We ran GGA-PBE on defect chalcopyrite cadmium gallium telluride in I-4 and found that its magnetic moment is 0.0 μ_B/atom. When Mn5P2Se2 in P-3m1 is calculated with r²SCAN+rVV10, the magnetic moment is 0.0 μ_B/atom. When SrI2 (strontium diiodide) in Pbca is calculated with HSEsol, the magnetic moment is 0.0 μ_B/atom. When CsAgPoTe in P4/nmm is calculated with r²SCAN+rVV10, the magnetic moment is 0.0 μ_B/atom. We ran r²SCAN+U on CuTiCl2F4 in I-4m2 (remark: the magnetic order is undecided) and found that its magnetic moment is 0.1 μ_B/atom. When NaMnTiF6 (sodium manganese titanium fluoride) in P312 is calculated with r²SCAN, the magnetic moment is 0.0 μ_B/atom. We ran r²SCAN+rVV10 on Tl3InAs2 (thallium indium arsenide) in Ibam and found that its magnetic moment is 0.0 μ_B/atom. In experiments on LiMnCrF6 (phase not stated), the saturation moment per atom is 0.456 μB (4.2 K). When LiMnCrF6 (lithium manganese chromium fluoride) in C2/c is calculated with GGA-PBE, the magnetic moment is 0.9 μ_B/atom. We ran r²SCAN on U8C7As4 in P2/m and found that its magnetic moment is 0.0 μ_B/atom. When CaRu2P2 (calcium ruthenium phosphide) in I4/mmm is calculated with r²SCAN, the magnetic moment is 0.0 μ_B/atom. When ScGaB2O6 in C2/c is calculated with r²SCAN, the magnetic moment is 0.0 μ_B/atom. We ran r²SCAN+D4 on Ag2S (silver(I) sulfide) in I41/amd and found that its magnetic moment is 0.0 μ_B/atom. When MnTaWO6 (manganese tantalum tungsten oxide) in P42nm is calculated with r²SCAN+U, the magnetic moment is 0.0 μ_B/atom. We ran r²SCAN on K2Ge4O7 in P-3 and found that its magnetic moment is 0.0 μ_B/atom. When Y3BiTe6 (yttrium bismuth telluride) in Pm is calculated with GGA-PBE, the magnetic moment is 0.0 μ_B/atom. We ran r²SCAN+rVV10 on ordered Ba0.75Sr0.25B2O4 in Pnc2 and found that its magnetic moment is 0.0 μ_B/atom. We ran r²SCAN+rVV10 on TlTmSe2 (thallium thulium selenide) in R-3m (remark: 4f moments left out) and found that its magnetic moment is 0.0 μ_B/atom. When V3IrC (vanadium iridium carbide) in Pm-3m is calculated with r²SCAN, the magnetic moment is 0.3 μ_B/atom. When LaNi9Si4 (lanthanum nickel silicide) in I4/mcm is calculated with GGA-PBEsol, the magnetic moment is 0.0 μ_B/atom. When Ba2InBSe5 in Pmm2 is calculated with r²SCAN, the magnetic moment is 0.0 μ_B/atom. We ran r²SCAN on PbSbO2I in P4/mmm and found that its magnetic moment is 0.0 μ_B/atom. We ran r²SCAN on Na3BeH5 (sodium beryllium hydride) in I4/mcm and found that its magnetic moment is 0.0 μ_B/atom. When orthorhombic vanadium(III) orthophosphate in Cmcm is calculated with r²SCAN+U+rVV10, the magnetic moment is 0.0 μ_B/atom. When LaYSc2O6 (lanthanum yttrium scandium oxide) in Pmc21 is calculated with GGA-PBE, the magnetic moment is 0.0 μ_B/atom.